{"formula": "SnZnO2", "sg": "C2/m", "xc": "rev-vdW-DF2", "mean distance from the Zn site to its 2 nearest neighbours [Å]": 2.024}